An O atom (bonded to 2 In and 2 Ga; 3.00 Å from the defect) at an O vacancy (charge 0; the missing O was bonded to 1 In, 1 Ga and 1 Zn; nearest metals In at 1.4 Å, Ga at 1.6 Å, Zn at 2.3 Å, Zn at 2.8 Å and Zn at 3.0 Å) in amorphous InGaZnO$_{4}$ was studied in r²SCAN (remark: such values missed their lab check; a learned potential made the glass), where its C_Q(¹⁷O) equals 2.27 MHz and its electric field gradient asymmetry parameter equals 0.39.